Calculations on 6H-silicon carbide (space group P6₃mc) with HSE06 yield a calculated smallest valence-to-conduction band separation at the same k-point of 4.12 eV. In experiments on SiC (cubic, F-43m), the smallest direct gap is 6.0 eV (300 K).
Calculations on YBiI₆ (space group R3) with r²SCAN yield a total magnetic moment per atom of 0.00 μB/atom.
With r2SCAN, of the electrons alone, we obtain for hexagonal bromide of Millon's base a birefringence of 0.014 and a n of 2.195.
With r²SCAN, we obtain for LiCuBeSi (space group F-43m) a ρ of 4.02 g/cm3, an energy relative to competing phases of 151 meV per atom, an E_coh per atom of 3.53 eV/atom and a density of states at the Fermi level of 0.14 per eV per atom.
With r2SCAN+rVV10, we obtain for RbNa₂Nb₃O₉ (space group Pmc2₁) a wavenumber of the lowest optical phonon at the Γ point of 44 cm^-1 and a highest Γ-point phonon frequency including LO–TO splitting of 923 cm^-1.
Calculations on TiO₂ (titania) (space group Pmmn) with r2SCAN+rVV10 yield a total magnetic moment per atom of 0.00 μB/atom.
With r²SCAN, we obtain for NaGeSbO₅ (space group C2/c) an E_f of -1.82 eV/atom.
Calculations on MgAg₄ (space group I4/m) with PBEsol yield a phonon-limited resistivity along the most conductive direction at 300 K of 2.75 μΩ cm, an electrical resistivity anisotropy ratio (max/min) of 1.04 and a line resistivity at 8 nm linewidth and 300 K (square cross-section) of 12.9 μΩ cm.